Simulation summary

clean Si(001)-(2×1) surface with rebonded SB step edges, reaction H2O(g) → OH* + H* (dissociative adsorption) at the two atoms of the upper terrace's last dimer (bare Si and bare Si), 4.73 nm² cell | HSE06-D3(BJ)//r2SCAN+rVV10 (remark: r2SCAN+rVV10 missed its lab check on barriers; the steps were kept buckled, though a level form with spins is lower in some methods) | activation energy from the adsorbed state: 0.53 eV | ΔE‡ measured from the infinitely separated reactants: -0.39 eV | reverse barrier: 2.08 eV
fully dehydroxylated α-quartz SiO₂(0001) surface terminated by siloxane bridges, reaction H2S → SH* + H* (dissociative adsorption), 1.44 nm² cell | rev-vdW-DF2//r2SCAN+rVV10 (remark: r2SCAN+rVV10 missed its lab check on barriers; may be largely strain; the products lie above the transition state; the saddle covers only part of the step; the saddle may be that of another motion) | activation energy from the adsorbed state: 2.13 eV | energy of the activated complex with the isolated reactants taken as zero: 1.96 eV